BEEF-vdW run on Mn2CoGe (F-43m) finished: density of states within about 0.4 eV of the Fermi level = 1.244 states/eV per atom, spin polarisation near the Fermi level = -31.25 %, largest spin moment on one atom = 2.897 μB